Compound	Space group	System	Method	Remark	Result	measured
anatase-type TiO$_{2}$ containing 1 oxygen vacancy and 2 Ti-site Dy for every 8 formula units	-	relaxed to zero stress, lowest-energy configuration sampled, SG P1	HSE06 on r2SCAN+rVV10 geometries	not checked against measurements; the anatase cell is probably only metastable; the anatase cell is partly reconstructed; 4f levels left out	calculated band gap E$_{g}$ 4.5 eV	-
layered hexagonal GaN doped with 8.33 cat% Sc, held flat	-	ε$_{xx}$ = ε$_{yy}$ = -1% referred to the wurtzite phase's (0001) plane, one SQS realization, Ga$_{44}$Sc$_{4}$N$_{48}$	HSE06 on r2SCAN+rVV10 geometries	this method missed its lab check	calculated band gap E$_{g}$ (counting any defect levels) 3.5 eV	-
Pca2₁ ZrO$_{2}$	-	coherent with the (111) plane of the polar phase at +2% biaxial strain, in its own most stable orientation	LDA	not checked against measurements	calculated band gap E$_{g}$ 3.9 eV	-
antipolar orthorhombic Pbca Hf$_{0.5}$Zr$_{0.5}$O$_{2}$ with a gadolinium cation fraction of 6.25% and a compensating oxygen-vacancy concentration of 1.56% of O sites	-	polar-phase (111) in-plane lattice, ε$_{∥}$ = 0%, this phase in its lowest-energy epitaxial orientation, single quasirandom Hf$_{15}$Zr$_{15}$Gd$_{2}$O$_{63}$ supercell	HSE06 on r2SCAN+rVV10 geometries	not checked against measurements; 4f levels left out	calculated band gap E$_{g}$ (counting any defect levels) 5.0 eV	-
wurtzite Al$_{0.67}$Sc$_{0.33}$N alloyed with Be at 8.33% of the metal sites and O at 8.33% of the non-metal sites	-	fully relaxed, single Al$_{28}$Sc$_{16}$Be$_{4}$N$_{44}$O$_{4}$ SQS	PBEsol	the same calculation in HSE06 missed its lab check	calculated band gap E$_{g}$ (counting any defect levels) 2.9 eV	-
polar orthorhombic (Pca21) HfO2 with Sc on 3.12% of the cation sites and Nb on 3.12% of the cation sites	-	stress-free, one quasi-random Hf30ScNbO64 cell, uniform polarization reversal with oxygen crossing the cation planes, through Pbcm	HSE06 on r2SCAN+rVV10 geometries	-	calculated band gap E$_{g}$ (at the transition state) 4.8 eV	-
wurtzite-structure GaN with 33.3% of its cation sites occupied by La	-	(0001) growth plane, 0% biaxial strain, disorder represented by a single quasi-random Ga$_{32}$La$_{16}$N$_{48}$ supercell	HSE06 on r2SCAN+rVV10 geometries	this method missed its lab check	calculated band gap E$_{g}$ (counting any defect levels) 2.3 eV	-
t-phase ZrO$_{2}$ (space group P42/nmc) with 3.12 cation% La and 3.12 cation% Nb	-	fully relaxed, single Zr$_{30}$LaNbO$_{64}$ SQS	LDA	not checked against measurements	calculated band gap E$_{g}$ (counting any defect levels) 3.4 eV	-
rocksalt-structured GaN with 25% of its cation sites taken by Zn and 25% by Hf	-	fully relaxed, single Ga$_{24}$Zn$_{12}$Hf$_{12}$N$_{48}$ SQS	HSE06 on r2SCAN+rVV10 geometries	this method missed its lab check	calculated band gap E$_{g}$ (counting any defect levels) 2.8 eV	-
quartz (SiO$_{2}$)	P3$_{2}$21	-	rev-vdW-DF2	on a k-mesh that can miss the band edges	calculated band gap E$_{g}$ 5.8 eV	band gap 9.0 eV (quartz, approximate)
t-phase HfO$_{2}$ (P42/nmc) with 6.25% La (cation-site basis) and 1.56% compensating O vacancies (O-site basis)	-	polar-phase (111) in-plane lattice, ε$_{∥}$ = +1%, this phase in its lowest-energy epitaxial orientation, single quasirandom Hf$_{30}$La$_{2}$O$_{63}$ supercell	HSE06 on r2SCAN+rVV10 geometries	not checked against measurements; the tetragonal cell is distorted, and is tetragonal only on average	calculated band gap E$_{g}$ (counting any defect levels) 6.0 eV	-
t-phase Hf$_{0.5}$Zr$_{0.5}$O$_{2}$ (space group P42/nmc) with 6.25 cation% Ce	-	polar-phase (111) in-plane lattice, ε$_{∥}$ = -2%, this phase in its lowest-energy epitaxial orientation, single quasirandom Hf$_{15}$Zr$_{15}$Ce$_{2}$O$_{64}$ supercell	r²SCAN	not checked against measurements; the tetragonal cell is distorted, and is tetragonal only on average	calculated band gap E$_{g}$ (counting any defect levels) 2.5 eV	-
layered hexagonal ZnO doped with 66.7 cat% Mg, held flat	-	ε$_{xx}$ = ε$_{yy}$ = 0% referred to the wurtzite phase's (0001) plane, one SQS realization, Mg$_{32}$Zn$_{16}$O$_{48}$	HSE06 on r2SCAN+rVV10 geometries	this method missed its lab check	calculated band gap E$_{g}$ (counting any defect levels) 4.4 eV	-
SrTiO$_{3}$ perovskite (2 La_Sr + 1 Sr vacancy per 8 f.u.)	-	most stable configuration found, cell and ions fully relaxed, P$\bar{4}$m2 symmetry	HSE06 on r2SCAN+rVV10 geometries	not checked against measurements	calculated band gap E$_{g}$ 3.6 eV	-
t-phase HfO$_{2}$ (P42/nmc) with 3.12% Ba (cation-site basis) and 1.56% compensating O vacancies (O-site basis)	-	polar-phase (001) in-plane lattice, ε$_{∥}$ = +1%, this phase in its lowest-energy epitaxial orientation, single quasirandom Hf$_{31}$BaO$_{63}$ supercell	HSE06 on r2SCAN+rVV10 geometries	not checked against measurements; the tetragonal cell is distorted, and is tetragonal only on average	calculated band gap E$_{g}$ (counting any defect levels) 6.0 eV	-
t-phase HfO$_{2}$ (space group P42/nmc) with 12.5 cation% Al and 12.5 cation% Ta	-	fully relaxed, single Hf$_{24}$Al$_{4}$Ta$_{4}$O$_{64}$ SQS	HSE06	not checked against measurements; the tetragonal cell is distorted, and is tetragonal only on average	calculated band gap E$_{g}$ (counting any defect levels) 5.3 eV	-
P42/nmc HfO$_{2}$ containing 6.25 cation% Y, 3.12 cation% Ce and compensating vacancies on 1.56% of O sites	-	fully relaxed, single Hf$_{29}$Y$_{2}$CeO$_{63}$ SQS	PBEsol	not checked against measurements	calculated band gap E$_{g}$ (counting any defect levels) 2.2 eV	-
rocksalt-structured AlN with 16.7% of its cation sites taken by Ca and 16.7% by Zr	-	fully relaxed, single Al$_{32}$Ca$_{8}$Zr$_{8}$N$_{48}$ SQS	PBEsol	the same calculation in HSE06 missed its lab check	calculated band gap E$_{g}$ (counting any defect levels) 1.3 eV	-
ZrO$_{2}$:Gd,Ga (P21/c monoclinic), Gd on 6.25% and Ga on 6.25% of cation sites, compensating vacancies on 3.12% of O sites	-	fully relaxed, single Zr$_{28}$Gd$_{2}$Ga$_{2}$O$_{62}$ SQS	r²SCAN	not checked against measurements; 4f levels left out	calculated band gap E$_{g}$ (counting any defect levels) 4.3 eV	-
t-phase HfO$_{2}$ (P42/nmc) with 6.25% Y (cation-site basis) and 1.56% compensating O vacancies (O-site basis)	-	polar-phase (111) in-plane lattice, ε$_{∥}$ = -2%, this phase in its lowest-energy epitaxial orientation, single quasirandom Hf$_{30}$Y$_{2}$O$_{63}$ supercell	LDA	not checked against measurements; the tetragonal cell is distorted, and is tetragonal only on average	calculated band gap E$_{g}$ (counting any defect levels) 4.4 eV	-
layered hexagonal (held flat) GaN with O on 12.5% of anion sites and compensating vacancies on 4.17% of cation sites	-	no external stress, supercell composition Ga$_{46}$N$_{42}$O$_{6}$	HSE06 on r2SCAN+rVV10 geometries	this method missed its lab check	calculated band gap E$_{g}$ (counting any defect levels) 2.7 eV	-
Yb-doped monoclinic HfO$_{2}$ (P21/c) with Yb on 12.5% of cation sites and charge-compensating vacancies on 3.12% of O sites	-	fully relaxed, single Hf$_{28}$Yb$_{4}$O$_{62}$ SQS	HSE06 on r2SCAN+rVV10 geometries	not checked against measurements; 4f levels left out	calculated band gap E$_{g}$ (counting any defect levels) 5.2 eV	-
1L WSSe (S-W-Se, S side down) on 1L MoSe$_{2}$ in the AbA CbC configuration	-	site order bottom to top, uppercase = anion, coherently strained layers	HSE06 on r2SCAN+rVV10 geometries	not checked against measurements	calculated band gap E$_{g}$ 1.5 eV	-
Ca-Zr co-doped h-BN-like AlN (12.5% Ca, 12.5% Zr of cation sites), constrained to be planar	-	fully relaxed, single Al$_{36}$Ca$_{6}$Zr$_{6}$N$_{48}$ SQS	HSE06 on r2SCAN+rVV10 geometries	this method missed its lab check	calculated band gap E$_{g}$ (counting any defect levels) 2.3 eV	-
Al-doped, O-deficient anatase TiO$_{2}$ (4 Al_Ti + 2 V_O in 12 f.u.)	-	one special quasirandom structure, stress-free, space group P1	HSE06 on r2SCAN+rVV10 geometries	not checked against measurements	calculated band gap E$_{g}$ 4.8 eV	-
layered hexagonal Al$_{0.67}$Sc$_{0.33}$N doped with 8.33 cat% Ga, held flat	-	ε$_{xx}$ = ε$_{yy}$ = -3% referred to the wurtzite phase's (0001) plane, one SQS realization, Al$_{28}$Sc$_{16}$Ga$_{4}$N$_{48}$	HSE06 on r2SCAN+rVV10 geometries	this method missed its lab check	calculated band gap E$_{g}$ (counting any defect levels) 2.9 eV	-
zb-Ga$_{0.75}$Sc$_{0.25}$N:La with La on 2.08% of cation sites	-	fully relaxed, single Ga$_{35}$Sc$_{12}$LaN$_{48}$ SQS	HSE06 on r2SCAN+rVV10 geometries	this method missed its lab check	calculated band gap E$_{g}$ (counting any defect levels) 3.2 eV	-
t-phase Hf$_{0.5}$Zr$_{0.5}$O$_{2}$ (P42/nmc) with 18.8% Y (cation-site basis) and 4.69% compensating O vacancies (O-site basis)	-	fully relaxed, single Hf$_{13}$Zr$_{13}$Y$_{6}$O$_{61}$ SQS	r²SCAN	not checked against measurements; the tetragonal cell is distorted, and is tetragonal only on average; nearer to cubic than to tetragonal	calculated band gap E$_{g}$ (counting any defect levels) 4.4 eV	-
Y/F co-substituted polar orthorhombic ZrO$_{2}$, Y at 12.5% of the cation sublattice and F at 6.25% of the anion sublattice	-	fully relaxed, single Zr$_{28}$Y$_{4}$O$_{60}$F$_{4}$ SQS	HSE06 on r2SCAN+rVV10 geometries	not checked against measurements	calculated band gap E$_{g}$ (counting any defect levels) 5.5 eV	-
wurtzite Al0.67Sc0.33N with Y on 12.5% of the cation sites	-	stress-free, one quasi-random Al26Sc16Y6N48 cell	r²SCAN	the same calculation in HSE06 missed its lab check	calculated band gap E$_{g}$ (counting any defect levels) 3.4 eV	-
rutile-phase TiO$_{2}$ containing 2 Mg in place of Ti and 2 vacant O sites per 8 formula units	-	relaxed to zero stress, lowest-energy configuration sampled, SG P1	DD-PBE0 on r2SCAN+rVV10 geometries	not checked against measurements; the rutile cell is probably only metastable	calculated band gap E$_{g}$ 4.4 eV	-
(Mg, W)-codoped w-AlN with Mg on 6.25% and W on 2.08% of cation sites	-	fully relaxed, single Al$_{44}$Mg$_{3}$WN$_{48}$ SQS	r2SCAN+rVV10	the same calculation in HSE06 missed its lab check	calculated band gap E$_{g}$ (counting any defect levels) 2.1 eV	-